Simulation summary

r²SCAN predicts that P at the Ti position (P_{Ti}) in B1 TiC (remark: not checked against measurements) has a trace of the relaxation volume tensor of -3.4 Å3, a slope of the defect formation energy versus biaxial strain in the (001) plane (tensile positive) of 86 meV/% and a formation energy change per unit tensile strain under [100] uniaxial stress of 34 meV/%.

HSE06 gives O interstitial in amorphous InGaZnO4 (site hosting a peroxide anion at net defect charge 0, cation–O distances 1.88 Å (Ga) and 2.07 Å (Zn) for one atom, 2.00 and 2.22 Å (both Zn) for the other, electron chemical potential at the CBM, ½O2 reference state) (remark: a learned potential made the glass; not checked against measurements, and a related check on crystals missed; one site in one model; includes a lasting rearrangement of the glass) a charged-state formation energy (q = -2) of -1.17 eV.